HSE06 run on CrIr₂Rh intermetallic in No. 119 finished: mean density of states in a window of roughly ±0.4 eV centred on E_F = 0.621 states/eV per atom, spin polarization around the Fermi energy = 17.78 %, max. atomic spin moment m_s = 3.125 Bohr magnetons
r2SCAN run on BaPd₅ intermetallic in No. 191, K substituting for Ba (KBa), 1 out of 6 finished: mean density of states in a window of roughly ±0.4 eV centred on E_F = 0.855 states/eV per atom
PBEsol run on gadolinium sulfide (Gd₃S₄) in No. 220 finished: mean density of states in a window of roughly ±0.4 eV centred on E_F = 1.985 states/eV per atom, spin polarization around the Fermi energy = -86.15 %, max. atomic spin moment m_s = 6.729 Bohr magnetons
HSE06 run on Mg3IrZn8 in P3m1 finished: mean density of states in a window of roughly ±0.4 eV centred on E_F = 0.229 states/eV per atom